Simulation summary

The (112) surface plane of orthorhombic V2CaO6 (space group Pmn21, orthorhombic) was studied in r2SCAN meta-GGA (remark: may be polar), where its surface energy equals 0.6 J/m2.

The (041) surface plane of orthorhombic YGe3 (space group Cmcm, orthorhombic) was studied in r2SCAN+rVV10, where its surface energy equals 1.1 J/m2.

The (110) surface plane of orthorhombic AlNiSi (space group Ima2, orthorhombic) (no spin) was studied in r2SCAN meta-GGA, where its surface energy equals 1.4 J/m2.

Within r2SCAN+rVV10, the (110) surface plane of orthorhombic SnCu2PbCaTe4 (space group F222, orthorhombic) is found to have a surface energy of 0.5 J/m2.

Within r2SCAN meta-GGA, the (110) surface plane of cubic BePt6Ir2Si3 (space group F-43m, cubic) is found to have a surface energy of 2.1 J/m2.

The (10-10) surface of MnSe (space group P63mc) was studied in r2SCAN meta-GGA, where its surface energy equals 0.5 J/m2.

Within r2SCAN meta-GGA, the (11-20) surface plane of rhombohedral W6BaBr11Cl3 (space group R3, rhombohedral) is found to have a surface energy of 0.2 J/m2.

The (101) surface plane of tetragonal AlInAg2Te4 (space group I-4, tetragonal) was studied in r2SCAN meta-GGA, where its surface energy equals 0.3 J/m2.

Within r2SCAN meta-GGA, the (001) surface plane of orthorhombic TaLiCs2O4 (space group Fddd, orthorhombic) is found to have a surface energy of 0.2 J/m2.

Within r2SCAN meta-GGA, the (101) surface plane of tetragonal ZnB2O4 (space group I-4, tetragonal) (remark: may be polar) is found to have a surface energy of 1.3 J/m2.

Within r2SCAN meta-GGA, the (11-28) surface plane of hexagonal VHf3B8 (space group P6/mmm, hexagonal) is found to have a surface energy of 2.9 J/m2.

Within r2SCAN meta-GGA, the (210) surface plane of cubic WV (space group Pm-3m, cubic) is found to have a surface energy of 3.4 J/m2.

The (11-2) surface of Cu4AlSi (space group C2/m) was studied in r2SCAN meta-GGA, where its surface energy equals 0.9 J/m2.

The (102) surface plane of orthorhombic BSBr (space group P212121, orthorhombic) was studied in r2SCAN+rVV10, where its surface energy equals 0.1 J/m2.

Within r2SCAN meta-GGA, the (10-11) surface of K6CdTl6Pb6 (space group R-3) is found to have a surface energy of 0.2 J/m2.

The (10-1) surface plane of monoclinic Si2TeS3 (space group C2, monoclinic) was studied in r2SCAN meta-GGA (remark: may be polar), where its surface energy equals 0.8 J/m2.

The (310) surface plane of cubic NF3 (space group I-43m, cubic) was studied in r2SCAN+rVV10, where its surface energy equals 0.0 J/m2.

The (102) surface of HgGaAlSiAs4 (space group I-4) was studied in r2SCAN meta-GGA, where its surface energy equals 0.6 J/m2.

Within r2SCAN meta-GGA, the (001) surface of CaAlSi (space group Pnma) is found to have a surface energy of 0.6 J/m2.

The (331) surface plane of cubic CuLiSb (space group F-43m, cubic) was studied in r2SCAN meta-GGA, where its surface energy equals 0.8 J/m2.

The (10-12) surface plane of trigonal Al10NiMgTl2F36 (space group P3m1, trigonal) was studied in r2SCAN meta-GGA, where its surface energy equals 0.8 J/m2.

The (01-11) surface plane of trigonal HfBa6Te4S6 (space group P-3, trigonal) was studied in r2SCAN+rVV10, where its surface energy equals 0.5 J/m2.

Within r2SCAN+rVV10, the (101) surface plane of triclinic In6Cu3TlSiTe13 (space group P1, triclinic) (remark: may be polar) is found to have a surface energy of 0.4 J/m2.

The (01-12) surface of LiNiGa (space group P-3m1) (no spin) was studied in r2SCAN meta-GGA, where its surface energy equals 1.1 J/m2.